First-principles data

formula; symmetry; system; functional; remark; result; experiment
AlGa3S4Cl4; Cm; -; EV93; -; "mean clamped-ion dielectric constant 3.657; long-wavelength index of refraction (isotropic average) 1.912"; -
AgAu3Al4O8; R-3m; -; r2SCAN+D4; doubtful; "mean clamped-ion dielectric constant 6.927; long-wavelength index of refraction (isotropic average) 2.632"; -
InAlO3; R3c; -; PBEsol; -; "mean clamped-ion dielectric constant 4.213; long-wavelength index of refraction (isotropic average) 2.053; double refraction (n_e − n_o) -0.064"; -
Li2BaGeO4; I-42m; -; HLE16; -; "mean clamped-ion dielectric constant 2.870; long-wavelength index of refraction (isotropic average) 1.694; double refraction (n_e − n_o) 0.019"; -
MgNbRuAl; F-43m; -; PBEsol; doubtful; "mean clamped-ion dielectric constant 30.01; long-wavelength index of refraction (isotropic average) 5.478"; -
Na2GeN2; C2/m; -; PBEsol; doubtful; "mean clamped-ion dielectric constant 4.332; long-wavelength index of refraction (isotropic average) 2.081"; -
Ba2AgCuTe2F2; P-4m2; -; HLE16; -; "mean clamped-ion dielectric constant 4.868; long-wavelength index of refraction (isotropic average) 2.206"; -
wurtzite zinc monoxide; -; -; LDA; doubtful; "mean clamped-ion dielectric constant 5.337; long-wavelength index of refraction (isotropic average) 2.310"; electronic permittivity = 3.75 (wurtzite), refractive index = 2.008 (wurtzite, one of two listed values)
Mg4SSe2Te; Aem2; -; N12; -; "mean clamped-ion dielectric constant 4.752; onset of the high-absorption region (α ≥ 10/μm) 3.857 eV; spectral reflectance at 589 nm 17.52 %; index of refraction at 589 nm 2.439; k (589 nm) 0.016; index of refraction at 193 nm 2.125"; -
Ga2AlAs2P; Imm2; -; PBEsol; doubtful; "mean clamped-ion dielectric constant 11.38; long-wavelength index of refraction (isotropic average) 3.373"; -
C5F2BrI2N; P21/c; -; r2SCAN+D3(BJ); -; "mean clamped-ion dielectric constant 3.210; long-wavelength index of refraction (isotropic average) 1.792"; -
Rb2CaF2I2; I4/mmm; -; AK13; -; "mean clamped-ion dielectric constant 2.566; long-wavelength index of refraction (isotropic average) 1.602; double refraction (n_e − n_o) 0.031"; -
double perovskite Cs2NaYBr6; -; biaxially strained by +1.6% in the (001) plane, cell otherwise fixed; PBEsol; -; "mean clamped-ion dielectric constant 3.113; long-wavelength index of refraction (isotropic average) 1.764; double refraction (n_e − n_o) 0.000"; -
cadmium monosulfide; P63mc; -; PBEsol; doubtful; "mean clamped-ion dielectric constant 6.376; long-wavelength index of refraction (isotropic average) 2.525"; CdS (wurtzite, P63mc): electronic permittivity = 5.2 (averaged), refractive index = 2.506 (at 589 nm, 293 K)
3C-carborundum; -; -; PBEsol; -; "mean clamped-ion dielectric constant 7.057; long-wavelength index of refraction (isotropic average) 2.656; double refraction (n_e − n_o) 0.000"; "electronic permittivity = 6.52 (3C, index squared extrapolated to zero photon energy, refractive index extrapolation), refractive index = 2.63 (β, at 589 nm); SiC (phase not stated): size of the birefringence = 0.043 (visible)"
HgGa2S2Se2; P1; -; PBEsol; doubtful; "mean clamped-ion dielectric constant 7.914; long-wavelength index of refraction (isotropic average) 2.813"; -